{"formula": "4H-SiC", "case": "Fe interstitial defect (Fe_i)", "xc": "r2SCAN with HSE06 band edges", "remark": "a lower state may be missing", "highest stable charge [e]": 2, "lowest stable charge [e]": -2}
{"formula": "low-density a-InGaZnO4 (ρ = 5.53 g/cm³)", "case": "O atom (bonded to 2 In, 1 Ga and 1 Zn; 3.94 Å from the defect) at an O vacancy holding one H (charge -1; as H on metal; the missing O was bonded to 2 In and 1 Ga; nearest metals Ga at 2.0 Å, In at 2.6 Å, In at 2.9 Å, Ga at 2.9 Å and Zn at 3.3 Å)", "xc": "HSE06 on r2SCAN geometries", "remark": "such values missed their lab check; a learned potential made the glass; metals trap two of the electrons, and in HSE06 such forms are almost never as stable as charge +1", "quadrupole coupling C_Q of ¹⁷O [MHz]": 2.49}